Calculated properties

Within r²SCAN+rVV10, Cs2BeTe2 (cesium beryllium telluride) in Ibam is found to have a computed lowest direct bandgap including spin-orbit interaction of 2.77 eV.
Within r²SCAN+rVV10, Cs3La3HfS8 in R-3m is found to have a computed lowest direct bandgap including spin-orbit interaction of 2.38 eV.
Within r²SCAN+rVV10, K2PtSe2O6 in C2/m is found to have a computed lowest direct bandgap including spin-orbit interaction of 2.20 eV.
Within r²SCAN+rVV10, Cs2Hg2I4Br2·H2O in Pc is found to have a computed lowest direct bandgap including spin-orbit interaction of 2.01 eV.
Within r2SCAN, Na2YBiS4 (sodium yttrium bismuth sulfide) in P2/m is found to have a computed lowest direct bandgap including spin-orbit interaction of 2.04 eV.
Within r²SCAN+rVV10, Sr2AcPaSb4 (strontium actinium protactinium antimonide) in P2/m is found to have a computed lowest direct bandgap including spin-orbit interaction of 0.34 eV.
AlSnBrCl4 in C2/m was studied in r²SCAN+rVV10, where its computed lowest direct bandgap including spin-orbit interaction equals 3.69 eV.
Within r²SCAN+rVV10, Rb2TlInSe4 in I-4 is found to have a computed lowest direct bandgap including spin-orbit interaction of 1.18 eV.
ordered BCl2I in Pm was studied in r²SCAN+rVV10, where its computed lowest direct bandgap including spin-orbit interaction equals 3.41 eV.
Within r²SCAN+rVV10, Ba3Sr3Bi2N2 (barium strontium bismuth nitride) in P6_3/mmc is found to have a computed lowest direct bandgap including spin-orbit interaction of 0.72 eV.
Within r²SCAN+rVV10, LuI3 (lutetium iodide) in R-3 is found to have a computed lowest direct bandgap including spin-orbit interaction of 3.35 eV. As measured, it has a band gap of 4.2 eV.
C12H16Cl4N2O6Pt in P-1 was studied in r²SCAN+rVV10, where its computed lowest direct bandgap including spin-orbit interaction equals 1.37 eV.
Within r2SCAN, PtBaP2O7 in Pnma is found to have a computed lowest direct bandgap including spin-orbit interaction of 1.27 eV.
Within r2SCAN, K6U2Mo4O21 (potassium uranium molybdenum oxide) in P-1 is found to have a computed lowest direct bandgap including spin-orbit interaction of 2.17 eV.
AlTaO4 (aluminum tantalum oxide) in Cmmm was studied in r2SCAN, where its computed lowest direct bandgap including spin-orbit interaction equals 2.41 eV.
Within r²SCAN+rVV10, Ba2Cd2Sb3 (barium cadmium antimonide) in C2/m is found to have a computed lowest direct bandgap including spin-orbit interaction of 0.24 eV.
Within r²SCAN+rVV10, La4Bi2S9 in Pnma is found to have a computed lowest direct bandgap including spin-orbit interaction of 1.23 eV.
ThK2Te3O12 in Pnma was studied in r2SCAN, where its computed lowest direct bandgap including spin-orbit interaction equals 2.62 eV.
La6IrBr11 in C2/m was studied in r²SCAN+rVV10, where its computed lowest direct bandgap including spin-orbit interaction equals 0.77 eV.
Within r²SCAN+rVV10, Cs3Au3Bi2 intermetallic in R-3m is found to have a computed lowest direct bandgap including spin-orbit interaction of 1.51 eV.
Within r2SCAN, CsK2ReO4 (cesium potassium rhenium oxide) in I-4 is found to have a computed lowest direct bandgap including spin-orbit interaction of 2.45 eV.
RbSb4F13 in I4/m was studied in r²SCAN+rVV10, where its computed lowest direct bandgap including spin-orbit interaction equals 5.23 eV.
Within r2SCAN, LiTl3O4 (lithium thallium oxide) in I-42m is found to have a computed lowest direct bandgap including spin-orbit interaction of 0.43 eV.
Hg2AsF3 in P-1 was studied in r²SCAN+rVV10, where its computed lowest direct bandgap including spin-orbit interaction equals 1.52 eV.
Within r²SCAN+rVV10, RbK2GaSb2 (rubidium potassium gallium antimonide) in Ibam is found to have a computed lowest direct bandgap including spin-orbit interaction of 0.79 eV.
NaPdAuO4 (sodium palladium gold oxide) in Imma was studied in r2SCAN, where its computed lowest direct bandgap including spin-orbit interaction equals 0.29 eV.
Within r²SCAN+rVV10, IBrCl in P1 is found to have a computed lowest direct bandgap including spin-orbit interaction of 1.67 eV.
Na2LiIrH6 (sodium lithium iridium hydride) in P-3m1 was studied in r2SCAN, where its computed lowest direct bandgap including spin-orbit interaction equals 3.43 eV.
Within r2SCAN, Al6Cd4PoO12 in I-43m is found to have a computed lowest direct bandgap including spin-orbit interaction of 2.28 eV.
Within r2SCAN, Ba11W4O23 (barium tungsten oxide) in P1 is found to have a computed lowest direct bandgap including spin-orbit interaction of 3.54 eV.
Cs2SnW3O12 (cesium tin tungsten oxide) in C2 was studied in r2SCAN, where its computed lowest direct bandgap including spin-orbit interaction equals 3.35 eV.
NaAc(TeO3)2 in C2/c was studied in r2SCAN, where its computed lowest direct bandgap including spin-orbit interaction equals 3.35 eV.